Calculations on an isolated platinum adatom on the (111) surface of copper subjected to 1.5% tensile biaxial strain with r2SCAN+rVV10 yield a distance to the nearest Cu atom (at the easiest hop's saddle) of 2.38 Å, a height above the clean surface's outermost atom (at the easiest hop's saddle) of 1.82 Å, a Bader charge (at the easiest hop's saddle) of -0.50 e and a magnitude of its Hirshfeld spin moment (at the easiest hop's saddle) of 0.00 μB.